Calculated properties

Task: estimate the r²SCAN result for KNa5Nb2O8 [P1].
Answer: formation energy -2.38 eV/atom

Task: estimate the PBE result for NiMoP₈ [P3̄1c].
Answer: calculated band gap 0.00 eV